First-principles data

Cu9GaAl2 (P4/mmm) | r2SCAN | real permittivity ε′ at 633 nm: -8.4 | ε2 at 633 nm: 4.7
HfNbGeC (P-3m1) | r2SCAN | real permittivity ε′ at 633 nm: 5.0 | ε2 at 633 nm: 19
Sr2Rh3Ge (R-3m) | r2SCAN | real permittivity ε′ at 633 nm: -4.3 | ε2 at 633 nm: 20
CoRh2Al8 (Immm) | r2SCAN | real permittivity ε′ at 633 nm: 6.5 | ε2 at 633 nm: 18
MgIr3Al2 (Cmmm) | r2SCAN | real permittivity ε′ at 633 nm: 2.2 | ε2 at 633 nm: 14
La2CF (R-3m) | r2SCAN | real permittivity ε′ at 633 nm: 3.2 | ε2 at 633 nm: 4.1
Pt4In (I4/m) | r2SCAN | real permittivity ε′ at 633 nm: -10 | ε2 at 633 nm: 28
Y2CoGe4 (Amm2) | r2SCAN | real permittivity ε′ at 633 nm: 8.8 | ε2 at 633 nm: 19
LaNiSi (P-6m2) | r2SCAN | real permittivity ε′ at 633 nm: -0.64 | ε2 at 633 nm: 10
TaFe2Pd (P4/mmm) | r2SCAN | real permittivity ε′ at 633 nm: 20 | ε2 at 633 nm: 33
La4InGa2 (R-3m) | r2SCAN | real permittivity ε′ at 633 nm: -1.4 | ε2 at 633 nm: 20
MgMnPt4Al2 (R-3m) | r2SCAN | real permittivity ε′ at 633 nm: -7.9 | ε2 at 633 nm: 9.5
Zr2MnRu (Fm-3m) | r2SCAN | real permittivity ε′ at 633 nm: 0.38 | ε2 at 633 nm: 20
LaRh2Ge2 (I4/mmm) | r2SCAN | real permittivity ε′ at 633 nm: 1.8 | ε2 at 633 nm: 16
Ba4HgIn (P4/mmm) | r2SCAN | real permittivity ε′ at 633 nm: -5.8 | ε2 at 633 nm: 9.9
ScTaCoRu (F-43m) | r2SCAN | real permittivity ε′ at 633 nm: 11 | ε2 at 633 nm: 21
Y6GeTe5 (C2/m) | r2SCAN+rVV10 | real permittivity ε′ at 633 nm: 4.4 | ε2 at 633 nm: 3.9
Au2Sn (Pnma) | r2SCAN | real permittivity ε′ at 633 nm: -25 | ε2 at 633 nm: 24
Co2NiInN (P4/mmm) | r2SCAN | real permittivity ε′ at 633 nm: 6.4 | ε2 at 633 nm: 15
Y3ZrO (Pm-3m) | r2SCAN | real permittivity ε′ at 633 nm: -2.5 | ε2 at 633 nm: 16
Mg2IrGe2 (C2/m) | r2SCAN | real permittivity ε′ at 633 nm: -1.8 | ε2 at 633 nm: 16
LaEuIr2B2N2 (P4mm) | r2SCAN | real permittivity ε′ at 633 nm: 4.1 | ε2 at 633 nm: 13
TiPd8Sb2 (Immm) | r2SCAN | real permittivity ε′ at 633 nm: -5.2 | ε2 at 633 nm: 27
Ag2Zn2Al3 (P21/c) | r2SCAN | real permittivity ε′ at 633 nm: -28 | ε2 at 633 nm: 30